Simulation summary

ωB97M-V/SMD//B3LYP-D4 gives the first intermediate in the aqueous cleavage of the Hf-N bond of Hf(OH)3-NHHf(OH)3 (a cluster model of the oxidised surface of a nitride of Hf) by H3PO4 (3 further explicit waters, etchant at 1 mol/L, a path on which the metal first binds the new group; at this point: with the bond whole and a new group other than water on the metal) a Wiberg bond order between the central Hf and the leaving N of 0.51, a partial charge on the central Hf from IAO population analysis of 1.69 e and a leaving-nitrogen IAO charge of -0.96 e. ωB97M-V/SMD//B3LYP-D4 gives the second transition state in the aqueous cleavage of the Hf-N bond of Hf(OH)3-NHHf(OH)3 (a cluster model of the oxidised surface of a nitride of Hf) by H2O2 (keeping its O-O bond) (3 further explicit waters, etchant at 1 mol/L, a path on which the metal first binds the new group; at this point: H transfer) a Wiberg bond order between the central Hf and the leaving N of 0.45, a partial charge on the central Hf from IAO population analysis of 1.70 e and a leaving-nitrogen IAO charge of -1.00 e.